Compound & System & Theory & Remark & Reaction energy (final less initial state) [eV] \\
\hline
an N dangling bond (backed by two Ga and one Al) near the interface of Si3N4 on the polar faces of Al0.25Ga0.75N & 0.9 Å into the Al0.25Ga0.75N from interface 2, the N face, (000-1), of Al0.25Ga0.75N against Si3N4, total charge 0, reaction: N• + H2 → N-H + H & LC-ωPBE & one path at one site in one model; the released atom ends up bonded, not free; an end point may not be fully relaxed; the path dips below its end; not checked against measurements & -0.56 \\
regular Si-N bond near the interface of Si3N4 on the polar faces of GaN & 1.1 Å into the amorphous Si3N4 from interface 2, the N face, (000-1), of GaN against Si3N4, total charge 0, reaction: Si-N + H2O → Si-OH + H-N & DFT-HSE06 & one path at one site in one model; the bonds that change differ from those named; an end point may not be fully relaxed; may include a change elsewhere in the stack; the path dips below its end; not checked against measurements & -0.18 \\
a Si dangling bond (backed by two O and one Si) near the interface of SiO2 on Si(110) & 1.4 Å into the amorphous SiO2 from interface 1, total charge 0, reaction: Si-H → bare Si + H in a nearby bond & HISS & one path at one site in one model; the bonds that change differ from those named; the same calculation in HSE06 missed its lab check & 2.63 \\
•O≡Hf3 center near the interface of a-HfO$_{2}$ with single-layer WS$_{2}$ & 1.4 Å into the amorphous HfO2 from interface 2, total charge 0, reaction: O-H + H′2 → O-H′ + HH′ & RPBE & one path at one site in one model; not checked against measurements & 0.00 \\